DFT results

## uncovered, distorted (100) face of TaN in its cubic phase, F atom (bonded to Ta of the surface; one of 2 alike) of reacted CF2 (split into C (on N and Ta) and 2 × F (on Ta)), coverage = 0.65/nm2
r2SCAN+rVV10 results
remark: the thin slab distorts; the surface is metastable, as it has a lower form; other products may be lower
adsorbate–surface F–Ta bond length: 1.91 Å
height along the surface normal, measured from the adsorbate-free slab's topmost heavy atom: 1.4 Å